Computed values

According to SevenNet-0 (machine-learned potential), KMgZnBO3Br2 in R3 has a mixing energy relative to KZn2BO3Br2 and KMg2BO3Br2 in the R32 structure of 0.923 meV per atom.